r2SCAN+rVV10 with HSE06 band edges gives K2SnCl6(100) contacted by W5Si3(100) (remark: this method failed a lab check: a barrier's change between two metals on one substrate) an n-type Schottky barrier height of 0.36 eV and a p-type Schottky barrier height of 3.34 eV.
a dielectric-dependent hybrid + SOC predicts that the SrZr0.75Sn0.25O3–BiScO3 heterointerface, pseudomorphic on BiScO3(001) (remark: this method failed a lab check: barrier for electrons) has a conduction band discontinuity ΔEc (positive if higher in the second layer) of -1.523 eV.
r2SCAN+rVV10 with HSE06 band edges gives C2221 Y3TaO7(010) on Pa-3 SrN2O6(100) a valence band discontinuity ΔEv (positive if higher in the film) of 2.74 eV and a conduction band discontinuity ΔEc (positive if higher in the film) of 2.02 eV.
r²SCAN gives Re/amorphous HfO2 (remark: a learned potential made the glass; this method failed a lab check: effective work function on HfO₂) a Φm,eff of 4.154 eV.
r2SCAN+rVV10 gives SiO2(001) (I-42d) on a Sr4P2O(001) substrate a work of separation W_sep of 3.04 J/m^2, a minimum atom–atom distance between film and substrate of 2.18 Å and a potential step due to the interface dipole of 2.24 eV.
r2SCAN+rVV10 with HSE06 band edges gives Lu2O3(100) grown on BaSe3(001) a valence band discontinuity ΔEv (positive if higher in the film) of -1.74 eV and a conduction band discontinuity ΔEc (positive if higher in the film) of 2.12 eV.
r2SCAN with HSE06's opening gives amorphous SiO2/largely crystalline HfO2 with a mixed oxide layer of 50% Ag and 50% Sr at 10.9×10¹⁴ cations/cm² (remark: a learned potential made the glass; this method failed its lab check) a calculated slab band gap of 3.206 eV.
r2SCAN with HSE06 band edges gives Pt5Ga3 on β-Ga2O3(100) (remark: this method failed its lab check) an n-type Schottky barrier height of 0.53 eV and a p-type Schottky barrier height of 3.65 eV.
r2SCAN+rVV10 gives I-42d AgInS2(101) on I-42d CuGaSe2(101), fit 2 an ideal work of separation of 1.38 J/m^2, a d_min across the interface of 2.26 Å and an interface dipole barrier of 0.19 eV.
r2SCAN with HSE06 band edges gives crystalline Zr3Ti on amorphous HfSiO4 with 4.5 O/nm² between them (remark: a learned potential made the glass; doubtful) a p-type Schottky barrier height of 4.857 eV.
r2SCAN+rVV10 gives P-6m2 LiPd(10-11) on I-42m Zr3GeO8(103) (remark: this method failed a lab check: work of separation) a work of separation W_sep of 2.53 J/m^2.
r2SCAN+rVV10 with HSE06 band edges gives Si3Ge(112) [diamond structure (110)] grown on CeO2(110) a valence band discontinuity ΔEv (positive if higher in the film) of 2.41 eV and a conduction band discontinuity ΔEc (positive if higher in the film) of -0.24 eV.
HSE06 predicts that C54-TiSi2(010)/Si(001) interface with Sb substituted for Si (1.35×10¹⁴ cm⁻²) (remark: the contact is strongly strained; an idealized interface; the same calculation in r2SCAN failed its lab check) has an E(Si site, interior of Si) − E(main interface site) of 1.08 eV, an energy change on moving the impurity from the main interface site to a substitutional site in the third atomic layer of Si of 0.15 eV, a site energy when replacing a host atom in the second silicon atomic layer, with the main interface site taken as zero of 0.00 eV, an energy change on moving the impurity from the main interface site to a substitutional Si site in the second atomic plane of C54-TiSi2 of 0.10 eV and a substitutional impurity energy on the Si site in bulk C54-TiSi2, relative to the main interface site of 0.54 eV.
a dielectric-dependent hybrid + SOC predicts that the Ca0.5Pb0.5ZrO3–PbZr0.25Ti0.75O3 heterointerface, pseudomorphic on Ca0.5Pb0.5ZrO3(001) has a valence band discontinuity ΔEv (positive if higher in the first layer) of 0.006 eV, a calculated bandgap of the first layer of 4.344 eV and a calculated bandgap of the second layer of 2.463 eV.
r2SCAN+rVV10 with HSE06 band edges gives hexagonal CuAlO2(11-20) contacted by Pt2B(0001) (remark: this method failed a lab check: a barrier's change between two metals on one substrate) an n-type Schottky barrier height of 2.32 eV and a p-type Schottky barrier height of 1.18 eV.
r2SCAN with HSE06 band edges gives crystalline Mo3Nb/amorphous HfO2, with 2 O/nm² at the interface (remark: a learned potential made the glass; doubtful) a p-type Schottky barrier height of 3.841 eV.
r2SCAN+rVV10 with HSE06 band edges predicts that hexagonal MoTe2(0001) contacted by Zr2Se(010) (remark: this method failed a lab check: a barrier's change between two metals on one substrate) has an n-type Schottky barrier height of 0.29 eV and a p-type Schottky barrier height of 0.91 eV.
a dielectric-dependent hybrid + SOC predicts that the β-Al0.5In0.25Ga1.25O3–β-In0.25Ga1.75O3 heterointerface, pseudomorphic on β-In0.25Ga1.75O3(−201) has a conduction band discontinuity ΔEc (positive if higher in the second layer) of -0.317 eV, a calculated bandgap of the first layer of 5.014 eV and a calculated bandgap of the second layer of 4.757 eV.
r²SCAN gives Er5Ga3 on top of ZnO(000-1) an interfacial energy σ of -5.83 J/m^2.
r2SCAN+rVV10 with HSE06 band edges predicts that Fm-3m TbAs(100) on Pnma BaCeO3(010) (remark: this method failed a lab check: a barrier's change between two metals on one substrate; 4f levels left out) has an n-type Schottky barrier height of 1.12 eV and a p-type Schottky barrier height of 2.78 eV.
r2SCAN+rVV10 gives bilayer Sb2AsS2 (remark: this method failed a lab check: normal stiffness) a normal stiffness of 101.8 GPa/nm.
r2SCAN+rVV10 gives Mo5Si3(110) on a ThRh3(110) substrate a work of separation W_sep of 4.76 J/m^2, a minimum atom–atom distance between film and substrate of 2.24 Å and a work function of the film minus that of the substrate of 0.55 eV.
r²SCAN predicts that YGa6 on ZnO(0001) has an interfacial energy σ of -0.17 J/m^2.
r2SCAN+rVV10 predicts that Cu3Ge(100) on a LaVO4(011) substrate (remark: this method failed a lab check: work of separation) has a work of separation W_sep of 0.45 J/m^2.